Calculations on an O atom (bonded to 1 In and 2 Zn at 1.87 to 2.02 Å) in amorphous InGaZnO4 with a low mass density of 5.24 g cm⁻³ (defect-free, quenched sample 3) with r²SCAN with semicore states (remark: such values missed their lab check; a learned potential made the glass) yield a ¹⁷O quadrupolar coupling constant C_Q of 5.30 MHz.